Computed values

At the r2SCAN+rVV10 with HSE06 band edges level, trigonal silica(10-10) with a ferroelectric orthorhombic hafnium oxide (210) overlayer shows a barrier height for holes going from HfO<sub>2</sub> to SiO<sub>2</sub> of 0.748 eV and a barrier height for electrons going from SiO<sub>2</sub> to HfO<sub>2</sub> of -1.08 eV. At the r2SCAN level, a-La<sub>0.6</sub>Si<sub>0.4</sub>O<sub>1.7</sub> on top of 4H-SiC (remark: a learned potential made the glass) shows an insulator density of 4.93 g/cc and a relative permittivity of the insulating film at optical frequencies of 3.39. According to HSE06 + SOC, the Si<sub>1−x</sub>Ge<sub>x</sub> (x = 0.96875)/gallium arsenide interface (substrate: Ge(110)) has a barrier height for holes going from Si<sub>0.03125</sub>Ge<sub>0.96875</sub> to GaAs of 0.567 eV, a computed E<sub>g</sub>(Si<sub>0.03125</sub>Ge<sub>0.96875</sub>) of 0.724 eV and a computed E<sub>g</sub>(GaAs) of 1.31 eV. According to r2SCAN+rVV10 with HSE06 band edges, silver(111)/AlGaN<sub>2</sub>(010) [wurtzite (10-10)] (remark: this method failed a lab check: a barrier's change between two metals on one substrate) has a Schottky barrier to the conduction band of 2.18 eV and a Schottky barrier to the valence band of 2.20 eV. According to HSE06 + SOC, the germanium/GaP<sub>1−x</sub>Sb<sub>x</sub> (x = 0.5) interface (substrate: GaAs(110)) has a barrier height for holes going from Ge to GaP<sub>0.5</sub>Sb<sub>0.5</sub> of 0.195 eV, a computed E<sub>g</sub>(Ge) of 0.711 eV and a computed E<sub>g</sub>(GaP<sub>0.5</sub>Sb<sub>0.5</sub>) of 1.06 eV. According to HSE06 + SOC, GaSb/In0.6875Al0.3125As0.75Sb0.25 on In0.75Al0.25As(110) has a barrier height for electrons going from GaSb to In<sub>0.6875</sub>Al<sub>0.3125</sub>As<sub>0.75</sub>Sb<sub>0.25</sub> of -0.459 eV, a barrier height for holes going from GaSb to In<sub>0.6875</sub>Al<sub>0.3125</sub>As<sub>0.75</sub>Sb<sub>0.25</sub> of 0.574 eV, a computed E<sub>g</sub>(GaSb) of 0.589 eV and a computed E<sub>g</sub>(In<sub>0.6875</sub>Al<sub>0.3125</sub>As<sub>0.75</sub>Sb<sub>0.25</sub>) of 0.704 eV. At the r2SCAN+rVV10 level, cubic carbon(110) covered by iridium oxide (100) shows a shortest interatomic distance across the interface of 1.36 Å. According to r2SCAN, HfNF (space group I4<sub>1</sub>md, no. 109) has a ρ of 7.82 g/cc and a cohesive energy of 6.61 eV/atom. At the r2SCAN+rVV10 level, silver aluminum telluride (110) covered by tetragonal germanium dioxide (100) shows a work per unit area to separate the interface into two free surfaces of 0.870 J m⁻², a shortest interatomic distance across the interface of 1.81 Å and an interfacial dipole energy of 0.867 eV. At the r2SCAN level, SrLaScSiO<sub>6</sub> (space group F-43m, no. 216) shows a bulk modulus B<sub>0</sub> of 198 GPa. At the r2SCAN+rVV10 with HSE06 band edges level, calcium orthogermanate (100) with a titanium dioxide (101) (P4<sub>2</sub>/mnm) overlayer shows a barrier height for holes going from TiO<sub>2</sub> to Ca<sub>2</sub>GeO<sub>4</sub> of 0.897 eV and a barrier height for electrons going from Ca<sub>2</sub>GeO<sub>4</sub> to TiO<sub>2</sub> of -1.18 eV. At the r2SCAN+rVV10 level, I4/mmm Ba2PbO4(001) on Pm-3m BaSnO3(100) shows a work per unit area to separate the interface into two free surfaces of 2.92 J m⁻², a shortest interatomic distance across the interface of 2.05 Å and an interfacial dipole energy of -2.06 eV. At the r2SCAN+rVV10 level, gallium antimonide (110) covered by trititanium aluminide (10-10) (remark: this method failed a lab check: work of separation) shows a work per unit area to separate the interface into two free surfaces of 2.25 J m⁻². At the r2SCAN+rVV10 with HSE06 band edges level, Ag<sub>3</sub>Sn(100)/AlGaN<sub>2</sub>(010) [wurtzite (10-10)] (remark: this method failed a lab check: a barrier's change between two metals on one substrate) shows a Schottky barrier to the conduction band of 2.14 eV and a Schottky barrier to the valence band of 2.25 eV. According to r2SCAN+rVV10, 4H silicon carbide (10-10) covered by Ti<sub>2</sub>GaN(0001) (remark: this method failed a lab check: work of separation) has a work per unit area to separate the interface into two free surfaces of 4.66 J m⁻². At the r2SCAN+rVV10 level, a film of chromium(110) on zircon-type zirconium silicate (101) shows an interfacial distance of 1.95 Å. At the r2SCAN+rVV10 level, SrBiO<sub>3</sub>(010) covered by barium stannate (110) shows a work per unit area to separate the interface into two free surfaces of 2.42 J m⁻², a shortest interatomic distance across the interface of 2.04 Å and an interfacial dipole energy of 0.539 eV. At the r2SCAN level, Na<sub>3</sub>CuTa<sub>2</sub>Sb<sub>2</sub>O<sub>12</sub> (space group P4<sub>2</sub>/n, no. 86) shows a ρ of 6.82 g/cc, an energy relative to the most stable decomposition products of 46 meV atom⁻¹ and a cohesive energy of 5.27 eV/atom. According to r2SCAN+rVV10, rhodium trifluoride (10-14) covered by potassium bromide (100) has a work per unit area to separate the interface into two free surfaces of 1.07 J m⁻², a shortest interatomic distance across the interface of 2.34 Å and an interfacial dipole energy of -2.96 eV. At the r2SCAN+rVV10 level, P-3m1 TiTe2(0001) on R3m ZrCl2(0001) (remark: this method failed a lab check: work of separation) shows a work per unit area to separate the interface into two free surfaces of 0.250 J m⁻². At the a dielectric-dependent hybrid + SOC level, the lead titanate/KTa<sub>x</sub>Sb<sub>1−x</sub>O<sub>3</sub> (x = 0.5) interface (substrate: Sr<sub>0.5</sub>Pb<sub>0.5</sub>Hf<sub>0.5</sub>Ti<sub>0.5</sub>O<sub>3</sub>(001)) shows a barrier height for holes going from PbTiO<sub>3</sub> to KTa<sub>0.5</sub>Sb<sub>0.5</sub>O<sub>3</sub> of 1.53 eV, a computed E<sub>g</sub>(PbTiO<sub>3</sub>) of 2.34 eV and a computed E<sub>g</sub>(KTa<sub>0.5</sub>Sb<sub>0.5</sub>O<sub>3</sub>) of 4.82 eV. At the HSE06 level, Ba2TiO4 (space group I4/mmm) shows a computed E<sub>g</sub> (direct) of 3.47 eV. At the r2SCAN+rVV10 level, Ca<sub>2</sub>AsI(10-14) covered by calcium cyanamide (01-12) shows a work per unit area to separate the interface into two free surfaces of 0.495 J m⁻², a shortest interatomic distance across the interface of 2.44 Å and an interfacial dipole energy of -0.628 eV. According to r2SCAN+rVV10 with HSE06 band edges, aluminum phosphide (110) with a zinc oxide (11-20) overlayer has a barrier height for holes going from ZnO to AlP of -1.44 eV and a barrier height for electrons going from AlP to ZnO of -1.19 eV. According to r2SCAN+rVV10, P42/mnm MgF2(100) on I41/amd LuPO4(110), fit 2 has a work per unit area to separate the interface into two free surfaces of 1.75 J m⁻², a shortest interatomic distance across the interface of 2.05 Å and an interfacial dipole energy of 0.296 eV. At the r2SCAN+rVV10 with HSE06 band edges level, platinum diphosphide (100) with a sodium bromide (100) overlayer shows a barrier height for holes going from NaBr to PtP<sub>2</sub> of -1.82 eV and a barrier height for electrons going from PtP<sub>2</sub> to NaBr of 1.76 eV. At the r2SCAN level, the (110) Ti<sub>4</sub>Ga<sub>2</sub>N surface (space group P4/mmm, no. 123) shows a γ<sub>surf</sub> of 1.66 J m⁻². According to r2SCAN+rVV10, magnesium oxide (100) covered by Ti<sub>2</sub>AlN(0001) has a shortest interatomic distance across the interface of 2.42 Å and an interfacial dipole energy of 2.75 eV. At the r2SCAN level, the (100) Tc<sub>4</sub>N surface (space group P2/m, no. 10) shows a γ<sub>surf</sub> of 2.07 J m⁻². According to r2SCAN, BaY on amorphous ZrO2 (remark: a learned potential made the glass) has an electrode work function (WF) after interface cleavage of 2.51 eV. According to r2SCAN+rVV10 with HSE06 band edges, palladium monotelluride (10-10)/cadmium chloride (0001) (remark: this method failed a lab check: a barrier's change between two metals on one substrate) has a Schottky barrier to the conduction band of 0.949 eV and a Schottky barrier to the valence band of 3.91 eV. At the r2SCAN+rVV10 level, cubic carbon(110) covered by hexagonal gallium nitride (11-20), fit 2 shows a shortest interatomic distance across the interface of 1.46 Å.